Pd5Sn (space group C2/m), +1.5% biaxial strain in the (010) plane / PBEsol / lowest q = 0 optical phonon frequency ν_opt (minus sign if imaginary) 105.5 cm^-1
Mo4IrRh3 (space group I4/mmm) / r²SCAN / E_form -0.22 eV per atom
CsSnTeS₂ (space group P1, #1) / PBEsol / average electron effective mass 0.73 m_e
In₅P₄Sb (space group Imm2, #44), (100) biaxial strain, ε = -3.6% / PBEsol / volume 25.8 Å³/atom
W3Nb (space group Pmm2) / r²SCAN / volumetric mass density 16.07 g/cc / mean NN distance 2.616 angstrom / a-axis lattice constant 5.104 angstrom / unit-cell parameter b 5.117 angstrom / lattice parameter c 5.098 angstrom / mean distance between the Nb site and its first-shell neighbors 2.917 angstrom
CsNa₂SbSe₄ (space group I4̄2m, #121) / PBEsol / average electron effective mass 0.72 m_e
Ca₂Ga₃ (space group Immm, #71) / r²SCAN / volumetric mass density 4.189 g/cc / mean NN distance 2.840 angstrom / a-axis lattice constant 4.193 angstrom / unit-cell parameter b 5.775 angstrom / lattice parameter c 9.474 angstrom / mean distance between the Ga site and its first-shell neighbors 2.623 angstrom
MoSi2-type Ti₂Pd (space group I4/mmm, #139), (110) biaxial strain, ε = +0.75% / PET-MAD-S 1.6 (machine-learned potential) / strain energy Es 1.184 meV atom⁻¹ / average in-plane stress (tensile positive) 1.551 GPa
Ba2AuCu (space group R3m), -1.2% uniaxial strain along [1-100] / r²SCAN / volume 38.2 Å³/atom
MgYCu₂ (space group Fm3̄m, #225), in the MgScCu₂ lattice / r²SCAN / computed band gap 0.00 eV
Sc2InN3 (space group Immm), +1.6% biaxial strain in the (010) plane / PET-MAD-S 1.6 (machine-learned potential) / mean phonon thermal conductivity κph at a temperature of 300 K 12.14 W m⁻¹ K⁻¹ / mean phonon thermal conductivity κph at 300 K, excluding phonon-isotope scattering 12.15 W m⁻¹ K⁻¹
Mg₂CdZnTe₄ (space group P4̄m2, #115), pressurized to 6 GPa / r²SCAN / a-axis lattice constant 4.346 angstrom / lattice parameter c 12.39 angstrom / volumetric mass density 5.228 g/cc / mean NN distance 2.650 angstrom / minimum first-shell distance around Cd 2.730 angstrom / longest Cd bond length in the first coordination shell 2.730 angstrom
Hf₂CSn (space group R3m, #160) / PBEsol / bulk resistivity × MFP, basal plane 11.50 10⁻¹⁶ Ω m² / out-of-plane (c-axis) ρλ product 24.80 10⁻¹⁶ Ω m²
FePt₂Ni (space group P4/mmm, #123), biaxially strained by +1% in the (001) plane, cell otherwise fixed / PBEsol / computed band gap 0.00 eV
CaZnSi (space group P4/nmm, #129) / PBEsol / bulk resistivity × MFP, basal plane 30.49 10⁻¹⁶ Ω m² / out-of-plane (c-axis) ρλ product 73.14 10⁻¹⁶ Ω m² / Hill-averaged Poisson ratio 0.224 / polycrystalline P-wave velocity 5.581 km/s / transverse acoustic velocity vT in polycrystalline form 3.328 km/s / θD^el 405.2 K
CsRbK₂Se₂ (space group P4mm, #99) / PBEsol / volume 37.3 Å³/atom
K₂BiOF₅ (space group I4mm, #107) / PBE0 / computed band gap 4.74 eV
CuAu₂AsSe₄ (space group I4̄2m, #121) / MACE-MPA-0 (machine-learned potential) / elastic stiffness constant C44 7.33 GPa / ω_max(Γ) of the simulation cell 180.7 cm^-1 / Hill-averaged Poisson ratio 0.450 / polycrystalline P-wave velocity 2.883 km/s / transverse acoustic velocity vT in polycrystalline form 0.872 km/s / θD^el 101.1 K
LaHgS₂ (space group Pmma, #51), in the LaAuS₂ lattice / r²SCAN / computed band gap 0.00 eV
Hg₃Zn₂Te₅ (space group I4̄m2, #119), under uniaxial strain of +1.2% in the [001] direction / B3PW91 / computed minimum direct band gap 0.872 eV
ZnAl₄As₄S (space group R3m, #160), (0001) biaxial strain, ε = +1.6% / PET-OMat-S (machine-learned potential) / strain energy Es 5.262 meV atom⁻¹ / average in-plane stress (tensile positive) 2.235 GPa
full-Heusler MnCo₂Al, biaxially strained by +1.6% in the (001) plane, cell otherwise fixed / HSE06 (remark: doubtful) / strain energy Es 3.058 meV atom⁻¹ / average in-plane stress (tensile positive) 3.069 GPa
RbCd4P2Bi (space group R-3m) / SOGGA / density of electronic states g(E) within roughly 0.2 eV on either side of the Fermi level 0.142 states/eV per atom
Li₂Na₂HfTe₄ (space group C222, #21) / rev-vdW-DF2 / computed band gap 2.41 eV
BaMg₄Ge₂Si (space group P4/mmm, #123) / LDA / density of electronic states g(E) within roughly 0.2 eV on either side of the Fermi level 0.198 states/eV per atom
MgCo₂In (space group Fm3̄m, #225) / PBEsol / elastic stiffness constant C44 106.6 GPa / Hill-averaged Poisson ratio 0.260 / polycrystalline P-wave velocity 5.546 km/s / transverse acoustic velocity vT in polycrystalline form 3.156 km/s / θD^el 435.8 K
Ga2AlP2As (space group Imm2) / SevenNet-0 (machine-learned potential) (remark: without LO-TO splitting) / highest Γ-point phonon frequency 383 cm^-1
Hf₂BTe (space group R3̄m, #166) / HSE06 / computed band gap 0.00 eV
InGa₃As₂SbP (space group Pm, #6) / r²SCAN / ω_max(Γ) of the simulation cell 323.1 cm^-1 / ΔE_mix vs. Amm2 InGa₃As₂Sb₂ and Amm2 InGa₃As₂P₂ 26.65 meV atom⁻¹
LaYGeMoO₈ (space group I4̄, #82) / MACE-MPA-0 (machine-learned potential) (remark: doubtful: the cell and its end members may not have kept one structure) / ΔE_mix vs. I4̄ La₂GeMoO₈ and I4̄ Y₂GeMoO₈ 14.13 meV atom⁻¹
CsK₂TlCl₄ (space group P2/m, #10), (001) biaxial strain, ε = +1.6% / OFR2 / strain energy Es 0.821 meV atom⁻¹ / average in-plane stress (tensile positive) 0.317 GPa
Y2ZnNiB2N2 (space group P-4m2) / MACE-MPA-0 (machine-learned potential) / modulus of rigidity (Hill average) 92.78 GPa / polycrystalline Young's modulus (Hill) 234.6 GPa / elastic stiffness constant C11 267.9 GPa / elastic stiffness constant C12 128.6 GPa / elastic stiffness constant C13 99.36 GPa / elastic stiffness constant C33 300.6 GPa